Task: estimate the GGA-PBEsol result for cubic Fe11Si5 (space group Pm-3m).
Answer: density of states within about 0.4 eV of the Fermi energy 0.772 states/eV per atom, spin polarisation near the Fermi level 39.96 % and maximum spin magnetic moment on a single atom 2.563 μB

Task: estimate the HISS result for an orthorhombic Pb2O3(001) slab (space group Pnma) (8.8 Å film).
Answer: E_vac − E_VBM 5.98 eV

Q: What does r²SCAN+rVV10 give for a N atom occupying an O lattice site (next to 1 Ru) in layered perovskite Sr2RuO4 (1 in 20)?
A: The energy of substitution is 4.19 eV.

Q: What does GGA-PBEsol give for tetragonal HfTi3Nb2N6 (space group P4/mmm)?
A: The density of states within about 0.4 eV of the Fermi energy is 0.415 states/eV per atom.

Q: What does PET-MAD-S 1.6 (machine-learned potential) give for Mg3PtAu2 (space group P4/mmm)?
A: The volume is 16.9 Å3/atom.

Q: What does GW (G₀W₀@r²SCAN) give for rhombohedral In2GaAl3N6 (space group R3)?
A: The calculated width of the largest electronic gap close to EF is 2.747 eV and the calculated E_gap (HOMO-LUMO) is 2.747 eV.

Q: What does r²SCAN give for a Re atom occupying a Mg lattice site in chalcopyrite MgSiAs2 (space group I-42d) (1 in 16)?
A: The M_tot per cell is 1 μB and the maximum spin magnetic moment on a single atom is 0.455 μB.

Q: What does HSE give for the (010) surface of In2Al3P3As2 (space group Cm) (8.1 Å film)?
A: The E_vac − E_VBM is 5.86 eV.